Computed values

According to DFT (r2SCAN), an O atom (bonded to 3 In and 1 Ga; 3.74 Å from the defect) at interstitial H (charge -1; as H on metal; nearest metals Ga at 1.6 Å, Ga at 2.9 Å, In at 2.9 Å, In at 3.0 Å and Ga at 3.2 Å) in amorphous In-Ga-O with In:Ga = 3:1 (remark: not checked against measurements; a learned potential made the glass; usually not the lowest form at this charge; without the cell's charged background, about 0.2 eV higher per unit of positive charge; with the core hole its sign may differ) has an O 1s XPS binding energy shift (initial-state approximation) referenced to the mean of all O sites in the defect-free film of -0.13 eV and an O 1s BE shift (initial state only, same atom, defective minus pristine) of -0.06 eV.